LaFe4Al8 (I4/mmm), neutral Al vacancy (10-fold site), 26-atom cell; PBEsol+DMFT; max. long-lived d moment (PM state) 1.514 Bohr magnetons; largest instantaneous d-electron local moment 2.182 Bohr magnetons
trigonal Ga₆RhSr₂ (P3̄m1); PBEsol+DMFT; max. long-lived d moment (PM state) 0.037 Bohr magnetons; largest instantaneous d-electron local moment 1.160 Bohr magnetons; mass enhancement m*/m 1.021
tetragonal SnNb₂ (I4/mmm), (001) face, d_slab = 4.5 Å; PBEsol+DMFT; max. long-lived d moment (PM state) 0.253 Bohr magnetons; largest instantaneous d-electron local moment 1.796 Bohr magnetons; mass enhancement m*/m 1.219
hexagonal In₃PtPd₂Ti₃ (P6̄2m); PBEsol+DMFT; max. long-lived d moment (PM state) 0.445 Bohr magnetons; largest instantaneous d-electron local moment 1.687 Bohr magnetons; mass enhancement m*/m 1.487